r2SCAN molecular dynamics run on SiC in P63mc, no. 186, Si primary knock-on atom (PKA), one simulation of a 67.5 eV primary knock-on atom with 4 bonds to C on one of the crystallographically distinct 4H sites, supercell of 192 atoms at 0 K, launched in the [0.71 0.07 -0.78 1] direction, 22° from head-on to a bonded atom, along a line missing the carbon atom 1.8 Å ahead by 0.7 Å finished: number of surviving C vacancies = 1, number of surviving Si vacancies = 1, number of displaced atoms remaining (interstitial, off-site or antisite) = 4, N_repl (same-species replacements) = 2, final PKA displacement = 4.2 Å
r2SCAN molecular dynamics run on C in Fd-3m, recoiling C atom, bonded to 4 C, 184-atom cell at 0 K, kicked along [-1 -0.52 -0.09], 43° from pointing at a bonded neighbour, on a line that passes 0.8 Å from the C atom 2.4 Å ahead, one trajectory after a recoil of 42.8 eV finished: number of surviving C vacancies = 1, number of displaced atoms remaining (interstitial, off-site or antisite) = 2, N_repl (same-species replacements) = 1, final PKA displacement = 3.2 Å